When an O atom (bonded to 3 Ga; 2.68 Å from the defect) at interstitial H (charge -1; as H on metal; nearest metals In at 1.7 Å, In at 2.3 Å, Ga at 3.0 Å, In at 3.1 Å and Ga at 3.1 Å) in amorphous In-Ga mixed oxide with a molar In-to-Ga ratio of 1:2 is calculated with HSE06 on r2SCAN geometries (remark: such values missed their lab check; a learned potential made the glass; usually not the lowest form at this charge), the quadrupole coupling C_Q of ¹⁷O is 4.68 MHz. We ran HSE06 on r2SCAN geometries on an O atom (bonded to 3 Ga; 2.43 Å from the defect) at an O vacancy holding one H (charge -1; as H on metal; the missing O was bonded to 3 Ga; nearest metals Ga at 1.8 Å, Ga at 1.8 Å, Ga at 2.6 Å, Ga at 3.4 Å and Ga at 3.5 Å) in amorphous In-Ga mixed oxide with a molar In-to-Ga ratio of 1:5 (remark: such values missed their lab check; a learned potential made the glass; metals trap two of the electrons, and in HSE06 such forms are almost never as stable as charge +1; includes a lasting rearrangement of the glass; the sign means little, as η is near 1) and found that its quadrupole coupling C_Q of ¹⁷O is 3.61 MHz.